Calculated properties

Task: estimate the DFT (LDA) result for a neutral Ca vacancy in Ca2AuCu3Ge4 (space group P-4m2) (30-atom cell, from the pure elements) (remark: doubtful: it includes the strain energy of another functional's geometry).
Answer: energy of formation 4.3 eV

Task: estimate the DD-r²SCANH result for a Ge-on-As substitution (Ge(As)) (site 2 of 2) in In7P3As4 (space group No. 146) (1/8 substitution) (remark: doubtful).
Answer: total spin magnetic moment of the cell 1 μB

Task: estimate the DFT-PBEsol result for the (100) surface of CsAlH2 (space group Cmcm) (14.8 Å film).
Answer: VBM depth below vacuum 2.4 eV

Task: estimate the DFT (LDA) result for LuAu4(1 0 0) surface (space group No. 87) (9.9 Å thick layer) (remark: doubtful: it includes the strain energy of another functional's geometry).
Answer: surface energy γ 1.7 J/m^2